{"compound": "atomic F adsorbed on TiN(111), with a full layer of O in the places of the next N", "system": "1.08 adsorbates per nm²", "method": "RPBE", "remark": "an idealized termination; a bond of the surface opens", "shortest bond length between an F atom of the adsorbate and an Ti atom of the surface [Å]": 1.78}